DFT results

DFT-PBE predicts that the point defect Al_Sb in Pd2InSb in No. 123 (with 25% aluminum) has a N(E) within ~0.4 eV of E_F of 0.343 states/eV per atom.
DFT (LDA) gives In2Al5 in No. 12 a cell parameter a of 8.942 angstrom, a b of 2.964 angstrom, a lattice parameter c of 9.969 angstrom, a D_calc of 4.600 g/cc, an average nearest-neighbor distance ⟨d_NN⟩ of 2.778 angstrom and a cell angle beta (conventional cell) of 95.14 degrees.